DFT results

Within DD-r²SCAN, the Nb_Hf–Va_O center in baddeleyite-type hafnium oxide (O site in a shell of 3 Hf, mean radius 2.08 Å, charge states +3 and +2 with net moments of 0 μB and 1 μB respectively) (remark: the pair isn't bound at some charges; from an extrapolated curve; such barriers missed their lab check, and real ones can be far lower) is found to have a classical capture barrier from the configuration-coordinate curves (electron capture at charge +3) of 1.07 eV.